Task: estimate the PBE+D3(BJ) result for the point defect As$_{\mathrm{Se}}$ (site 2 of 3) in ordered In$_{0.5}$Ga$_{0.5}$S$_{0.25}$Se$_{0.75}$ (space group P3m1) (16.7% As substitution).
Answer: calculated gap between filled and empty levels 0.000 eV

Task: estimate the DFT-PBE result for a neutral Se vacancy in Pb3S2Se (space group P-3m1) (24-atom cell).
Answer: calculated gap between filled and empty levels 0.000 eV

Task: estimate the RPBE+D3 result for the point defect In$_{\mathrm{Cd}}$ (site 4 of 5) in HgCd$_{5}$S$_{2}$Se$_{4}$ (space group P3m1) (20% In substitution).
Answer: calculated gap between filled and empty levels 0.000 eV

Task: estimate the DFT-PBE result for the point defect N$_{\mathrm{O}}$ (next to 1 W) in ordered W$_{0.5}$Mo$_{0.5}$O$_{3}$ (space group P4mm) (16.7% N substitution).
Answer: calculated gap between filled and empty levels 0.000 eV